First-principles data

aluminum antimonide (AlSb) (F-43m), Co atom occupying an Al lattice site, 1 × 10^20 defects per cm^3, each with charge -1 and 3 unpaired electrons, no phonon scattering by free carriers
functional: PBEsol (partly with r2SCAN force constants) + T-matrix and Boltzmann transport
remark: the same calculation in r2SCAN missed its lab check on dopants that give free carriers; the defect's scattering is probably a little low; leaves out scattering by the defect's spin or reorientation
relative decrease in lattice thermal conductivity κ_L at 300 K: 19 %
increase in thermal resistivity at 300 K: 5.8 m K/kW

zinc-blende GaAs (F-43m), interstitial Cl, charge +1, no free-carrier scattering, 1e20 defects/cm³
functional: HSE06 (partly with r2SCAN force constants) + T-matrix and Boltzmann transport
remark: the same calculation in r2SCAN missed its lab check on dopants that give free carriers; the defect's scattering is probably a little low; from a small supercell, whose images affect the defect strongly; rough, as an atom is too loosely held to be harmonic
relative decrease in lattice thermal conductivity κ_L at 300 K: 47 %
increase in thermal resistivity at 300 K: 19 m K/kW